## InGaB2As3Sb in Cm
r2SCAN results
volume: 20.3 Å³/atom

## ordered ZnS0.8Te0.2 in P3m1, uniaxial strain ∥ [1-100]: -3%
PET-OMAD-S (machine-learned potential) results
volume: 20.6 Å³/atom

## GaVO4 in I-4, at 4 GPa
PET-MAD-S 1.6 (machine-learned potential) results
volume: 13.9 Å³/atom

## PtRhAl2 in I-4m2
MS-PBEl results
volume: 14.1 Å³/atom

## Ga2BP3 in P3m1, (0001) in-plane biaxial strain of -0.75%
r2SCAN results
volume: 17.1 Å³/atom

## WVSiN in Pmm2
PBEsol results
volume: 12.0 Å³/atom

## AgAuO2 in Pmmm
PBEsol results
volume: 14.8 Å³/atom

## aluminum niobate in I-4m2
MACE-MPA-0+D3(BJ) (machine-learned potential) results
volume: 11.8 Å³/atom